First-principles data

Calculations on gaseous GeH2Br (name: bromogermyl radical) with G0W0@ωB97X-D3(BJ)//ωB97X-D3(BJ) (remark: not checked against measurements) yield a binding energy of occupied level 1 (counted from the highest, with levels of like energy grouped) of 8.9 eV, a binding energy of occupied level 2 (counted from the highest, with levels of like energy grouped) of 10.8 eV, a binding energy of occupied level 3 (counted from the highest, with levels of like energy grouped) of 11.0 eV, a binding energy of occupied level 4 (counted from the highest, with levels of like energy grouped) of 11.4 eV, a binding energy of occupied level 5 (counted from the highest, with levels of like energy grouped) of 12.4 eV and a binding energy of occupied level 6 (counted from the highest, with levels of like energy grouped) of 12.7 eV.

Calculations on SiH₂Cl₂ adsorbed on the clean RuO₂(110) surface (undissociated, 0.85 molecules/nm²) with r2SCAN+rVV10 (remark: the slab's magnetism is unchecked; the slab's magnetism is probably much exaggerated; at best metastable, as a reacted form is lower in r2SCAN+rVV10) yield a shortest bond from adsorbate Cl to surface Ru of 2.60 Å, a largest change in Si-Cl bond length on adsorption of 0.032 Å and a largest change in Si-H bond length on adsorption of -0.013 Å.

Calculations on polar orthorhombic (Pca21) HfO₂ with La on 12.5% of the cation sites and compensating vacancies on 3.12% of the O sites ((001) film, in-plane biaxial strain +2%, a single quasi-random Hf₂₈La₄O₆₂ configuration, best (lowest) unconstrained path found for reversing P in 32 f.u.) with LDA (remark: not checked against measurements; the polar phase is strongly distorted) yield a switching barrier of 91.5 meV per formula unit.

With r2SCAN, we obtain for hexagonal wurtzite CdS (P6₃mc) containing 5.5×10²⁰ Br per cm³ on S sites, 2.78% of them (ordered neutral dopants, r2SCAN+rVV10 lattice parameters of the pristine host, spin-orbit coupling neglected) (remark: the same calculation in HSE06 missed its lab check) a calculated change in the band gap on doping (between the host-like band edges) of -0.021 eV.

Calculations on Ga at the Al position next to H in an interstitial position in sapphire (Al₂O₃) (total magnetic moment 0 μB for q = +1 and 1 μB for q = 0, metastable configuration at q = +1) with DD-r2SCAN (remark: one charge is never the lowest (negative U); one vibration describes it poorly; from an extrapolated curve; such values missed their lab check) yield a Huang Rhys factor (charge 0, from the geometry of charge +1) of 58.

With rev-vdW-DF2, we obtain for the reaction Hf(cyclo[CCHCHCHCH])(NH)* → Hf(cyclo[CCHCHCHCH])* + NH* on Hf/N-terminated HfN(100) (remark: this method puts whole depositions too far uphill) a reaction energy (each species adsorbed separately) of 2.08 eV.

With PBEsol on HSE06 geometries, we obtain for interstitial H (charge -1; 2.0 Å into the amorphous ZrO2 from the interface; nearest its centre are H at 0.0 Å, Zr at 2.0 Å and Zr at 2.0 Å) in a stack of bilayer of a-ZrO₂ on top of a-Al₂O₃ (remark: atoms' shifts narrowly missed their lab check; one small model of the interface) an initial-state O 1s binding-energy shift caused by the defect (one atom 3.6 Å from the defect's centre) of -0.17 eV, an initial-state Zr 3d binding-energy shift caused by the defect (one atom 3.7 Å from the defect's centre) of -0.15 eV and an initial-state Al 2p binding-energy shift caused by the defect (one atom 3.7 Å from the defect's centre) of -0.11 eV.

With r2SCAN+rVV10, we obtain for the reaction Nb-O + HBr → Nb-Br + H-O of one molecule with one Nb-O bond in amorphous Nb2O5 (at one 1.94 Å bond picked as typical, with the attacked Nb bonded to 7 O, and the leaving O to 2 Nb at an angle of 166° to the bond) (remark: a learned potential made the glass; the attacked bond doesn't fully break) a zero-point correction to the transition-state energy (relative to the free gas and the empty glass) of 0.05 eV.

With harmonic transition-state theory on rev-vdW-DF2, we obtain for the reaction Ru(dmbd)(CO)* → Ru(CO)* + dmbd* on Al/Ru-terminated RuAl(110) (dmbd: 2,3-dimethylbutadiene) (remark: this method missed its lab check on barriers; close to its periodic image, so may depend on the cell's size) a log10 of the forward rate constant in s⁻¹ (200 °C) of 2.0, a log10 of the forward rate constant in s⁻¹ (300 °C) of 3.9, a log10 of the forward rate constant in s⁻¹ (400 °C) of 5.2 and a log10 of the backward rate constant in s⁻¹ (300 °C, per site at unit coverages) of 8.9.

With HSE06, we obtain for vanadium (V, which isn't a vacancy) on Ti's site in Pb2ZrTiO6 in R3m (remark: this charge state isn't settled) a distance from the V atom to its nearest neighbour, O (charge -3) of 1.95 Å and a displacement of the V atom from the lattice site (charge -3) of 0.11 Å.

With LAK on r2SCAN geometries, we obtain for an O atom (bonded to 1 Ga and 3 Zn; to 1 Ga and 2 Zn without the defect; 2.62 Å from the defect) at an O vacancy with one H 4.1 Å away (charge -1; as H on metal; the missing O was bonded to 2 Ga and 1 Zn; the metals nearest to the vacant site are In at 2.0 Å, In at 2.1 Å, In at 2.4 Å, Ga at 2.8 Å and Ga at 3.5 Å) in amorphous InGaZnO4 (remark: such values missed their lab check; a learned potential made the glass; it may ionize in a larger cell; metals trap two of the electrons, and in HSE06 such forms are almost never as stable as charge +1; the sign means little, as η is near 1) a quadrupole coupling C_Q of ¹⁷O of -2.42 MHz.

With HSE06 on r2SCAN geometries, we obtain for an O atom (bonded to 3 In and 1 Zn; to 2 In and 2 Zn without the defect; 2.67 Å from the defect) at interstitial H (charge -1; as H on metal; nearest metals Zn at 1.6 Å, Zn at 2.2 Å, Zn at 2.7 Å, In at 2.8 Å and Zn at 3.0 Å) in amorphous In-Zn-O with In:Zn = 2:1 (remark: such values missed their lab check; a learned potential made the glass; usually not the lowest form at this charge; includes a lasting rearrangement of the glass) a quadrupole coupling C_Q of ¹⁷O of 3.01 MHz.

Calculations on the intermediate in the aqueous cleavage of the Si-Si bond of SiH2(SiH3)-SiH3 (a cluster model of silicon) by HF (6 further explicit waters, etchant at 1 mol/L, associative path; at this point: adduct) with B3LYP-D4/C-PCM yield a Si-Si distance (bond to the leaving group) of 2.470 Å, a Si-F distance (new bond) of 1.879 Å and an angle between the new bond and the bond to the leaving group of 176 degrees.

With rev-vdW-DF2, we obtain for Si(CH3)(OC(CH3)(CHC(CH3)(O))) adsorbed on Pt(111) a net Bader charge on the adsorbate of 0.99 e, a work function change on adsorption (one adsorbate per 1.29 nm²) of -1.15 eV and a highest harmonic wavenumber of the adsorbate of 3059 cm-1.

Calculations on an O atom (bonded to 3 Ga; 2.81 Å from the defect) at interstitial H (charge -1; as a hydroxyl; nearest metals Ga at 2.3 Å, Ga at 2.6 Å, Ga at 2.7 Å, Zn at 3.0 Å and Ga at 3.2 Å) in amorphous Ga-Zn-O with Ga:Zn = 5:1 with r2SCAN (remark: such values missed their lab check; a learned potential made the glass; metals trap two of the electrons; includes a lasting rearrangement of the glass) yield a quadrupole coupling C_Q of ¹⁷O of 6.02 MHz and a field-gradient asymmetry η of 0.18.

With transition-state theory on rev-vdW-DF2//r2SCAN+rVV10, we obtain for the reaction H2O → OH* + H* (dissociative adsorption) on Ni(111) surface, no adsorbates or surface termination groups (periodic surface cell, 0.83 nm²) (remark: r2SCAN+rVV10 missed its lab check on barriers) a log10 of the rate constant of crossing the barrier in s⁻¹ (from the adsorbed state, 300 °C) of 6.0 and a log10 of the rate constant of crossing the barrier in s⁻¹ (from the adsorbed state, 400 °C) of 7.0.

Calculations on Te on As's site next to a vacancy of As in zinc-blende AlAs in F-43m (charge 0, atom: Te with 4 Al at 2.67 to 3.10 Å, part of the defect) with r2SCAN ΔSCF (remark: such values missed their lab check, which had only other elements; one k-point can split like atoms by about 0.3 eV) yield a core-level Te 3d binding-energy shift (relative to Te on As's site at charge +1) of -0.57 eV, an initial-state part of the Te 3d shift (relative to Te on As's site at charge +1) of -0.48 eV and a final-state (screening) part of the Te 3d shift (relative to Te on As's site at charge +1) of -0.09 eV.

Calculations on Ga on N's site in TiN in Fm-3m with PBEsol on r2SCAN geometries (remark: not checked against measurements) yield a solution energy (against bulk Ga and N2) of 7.33 eV.

With r2SCAN, we obtain for Ru on Ni's site in Ni2Si in Pnma (the lowest of the inequivalent sites) (remark: not checked against measurements) a solution energy (against bulk Ru and bulk Ni) of 0.07 eV.

Calculations on gaseous Zr(OMe)4(OH2) (name: aquatetramethoxozirconium) with binary-encounter-Bethe (BEB) theory on Hartree-Fock orbitals with an ωB97M-V threshold (remark: not checked against measurements) yield an electron-impact ionization rate coefficient (Maxwellian electrons, kT = 2 eV) of 4.7e-16 m³/s and an electron-impact ionization rate coefficient (Maxwellian electrons, kT = 3 eV) of 3.9e-15 m³/s.

Calculations on oxygen vacancy near the a-La₂O₃/a-SiO₂ interface (1.2 Å into the amorphous SiO2 from interface 1, total charge 0, reaction: Si-Si + H2O → Si-OH + H-Si) with r2SCAN (remark: one path at one site in one model; a route with other bond changes is lower; the reactants have a lower arrangement; not checked against measurements) yield a forward barrier of 1.63 eV.

With LAK on r2SCAN geometries, we obtain for an In atom (bonded to 6 O; 2.69 Å from the defect) at an O vacancy (charge +2; the missing O was bonded to 4 In; nearest metals In at 2.2 Å, In at 2.4 Å, In at 2.7 Å, In at 2.8 Å and In at 3.5 Å) in amorphous In-Ga-Zn-O (In:Ga:Zn = 10:1:1) (remark: such values missed their lab check, which had only other elements; a learned potential made the glass) a quadrupole coupling C_Q of ¹¹⁵In of -131 MHz.

Calculations on Cr on Al's site in GaAl3P4 in P-43m (an ordered alloy, with the pure elements as reservoirs) with r2SCAN with HSE06 band edges (remark: not checked against measurements) yield a formation energy with Fermi level in mid gap of 1.97 eV and a most stable charge with Fermi level in mid gap of 0.00 e.

With r2SCAN+rVV10, we obtain for the band of the skeletal bend at CH bonded to two C and two Ta (mixed with the skeletal bend at Ta bonded to two C and 10 Ta; the higher in wavenumber of 2 such; one mode per cell) at the reacting site after the step RuCp2 → Ru(C5H5)* + C5H5* on bare Ta(110) (1.2 nm² cell) (remark: the product may have lower forms) a share of the named motion in the band of 53 %.